DFT results

- orthorhombic SnAlAu2Sr [Imm2, no. 44]: r²SCAN (remark: without LO-TO splitting) top zone-centre optical mode 322 cm⁻¹
- tetragonal PtTiCaSrO6 [I-4, no. 82]: PBEsol (remark: doubtful: two programs disagree under PBEsol) harmonic mean of the directional hole effective masses 1.903 m_e